Calculated properties

[r2SCAN] CaMgGe2O6 (C2/c), (010) surface, ending in 2 O over Ca, from the bulk band edges: conduction band minimum below the vacuum level = 3.6 eV
[HSE06] (110) Ba4GeS8Si surface (Pmc21, no. 26), 2 Ba termination above S, from the bulk band edges: conduction band minimum below the vacuum level = 1.7 eV
[r2SCAN] (100) half-Heusler NiSbSc surface (F-43m, no. 216), ScSb termination above Ni, from the bulk band edges: conduction band minimum below the vacuum level = 3.4 eV
[r2SCAN] (100) P2S8Zn3 surface (P-4n2, no. 118), a half-occupied layer of P2S4 termination above 2 S, from the bulk band edges: conduction band minimum below the vacuum level = 3.8 eV